DFT results

With HSE06, we obtain for Ca5O12SrW2 (No. 146) a magnetization M of 0.00 μ_B/atom.
Calculations on LiNi2Sb (No. 225) with HSEsol yield a magnetization M of 0.00 μ_B/atom.
Calculations on Li5GaGe2O8 (P21) with r²SCAN yield a magnetization M of 0.00 μ_B/atom.
With r²SCAN+rVV10, we obtain for AlCd2LiS6Zn2 (No. 4) a magnetization M of 0.00 μ_B/atom.
With r²SCAN, we obtain for Ag37Bi2 (No. 12) a magnetization M of 0.00 μ_B/atom.
Calculations on ordered Sc2Te2.5Se0.5 (No. 12) with r²SCAN+rVV10 yield a magnetization M of 0.00 μ_B/atom.
Calculations on C6NaSb3 (No. 164) with r²SCAN yield a magnetization M of 0.00 μ_B/atom.
Calculations on I7Sc6Te7V (No. 155) with r²SCAN+D4 yield a magnetization M of 0.00 μ_B/atom.
Calculations on Au4La2Rb (No. 139) with r²SCAN yield a magnetization M of 0.00 μ_B/atom.
Calculations on AuTa2W (No. 225) with r²SCAN yield a magnetization M of 0.00 μ_B/atom.
Calculations on AsB7P6 (No. 160) with r²SCAN yield a magnetization M of 0.00 μ_B/atom.
Calculations on Sr3ZnTe4 (P-421c) with HSE06 yield a magnetization M of 0.00 μ_B/atom.
With r²SCAN, we obtain for Al4Ir2Mn (No. 166) a magnetization M of 0.48 μ_B/atom.
With r²SCAN+rVV10, we obtain for BaLa2Pt2Ga3 (R-3m) a magnetization M of 0.00 μ_B/atom.
Calculations on ordered InTe0.25Se0.75 (No. 156) with r²SCAN+rVV10 yield a magnetization M of 0.00 μ_B/atom.
With HSE06+D3, we obtain for GeAsSe (Pnna) a magnetization M of 0.00 μ_B/atom.
With r²SCAN, we obtain for Cl6Li3Lu (No. 5) a magnetization M of 0.00 μ_B/atom.
With r²SCAN+rVV10, we obtain for Se12SnTh4Y2 (No. 162) a magnetization M of 0.00 μ_B/atom.
With r²SCAN, we obtain for MnFe4Sb12 (Im-3) (remark: the magnetic order is undecided) a magnetization M of 0.52 μ_B/atom.
Calculations on Ba2BiO11PV2 (No. 14) with r²SCAN yield a magnetization M of 0.00 μ_B/atom.
With r²SCANh, we obtain for Ga14In13P27Sn2 (No. 146) a magnetization M of 0.00 μ_B/atom.
With r²SCAN, we obtain for thulium orthotantalate (TmTaO4) (No. 13) (remark: 4f moments left out) a magnetization M of 0.00 μ_B/atom.
With r²SCAN, we obtain for Nb4S8Zn (No. 216) a magnetization M of 0.00 μ_B/atom.
Calculations on CuInMg2S4 (No. 121) with r²SCAN yield a magnetization M of 0.00 μ_B/atom.
Calculations on HgK2O2 (No. 139) with r²SCAN yield a magnetization M of 0.00 μ_B/atom.
Calculations on SiO2 (C2) with r²SCAN yield a magnetization M of 0.00 μ_B/atom.
With r²SCAN, we obtain for NbSiZr (No. 62) a magnetization M of 0.00 μ_B/atom.
Calculations on AlLaRu (No. 129) with r²SCAN yield a magnetization M of 0.00 μ_B/atom.
Calculations on N8Si2Ti5 (No. 164) with r²SCAN yield a magnetization M of 0.00 μ_B/atom.
With r²SCAN, we obtain for Ca2O12ReTlW2 (No. 15) a magnetization M of 0.00 μ_B/atom.
Calculations on B7F12Hf2N7Rb4 (No. 1) with r²SCAN yield a magnetization M of 0.00 μ_B/atom.
With r²SCAN+U, we obtain for CuO8PbV2 (No. 12) a magnetization M of 0.00 μ_B/atom.